DFT results

r²SCAN with semicore states gives an O atom (bonded to 3 In and 1 Ga at 1.85 to 2.29 Å) in InGaZnO4 quenched into the amorphous state at 3 K ps⁻¹ (defect-free, quenched sample 5) (remark: such values missed their lab check; a learned potential made the glass) a quadrupole coupling C_Q of ¹⁷O of 2.99 MHz.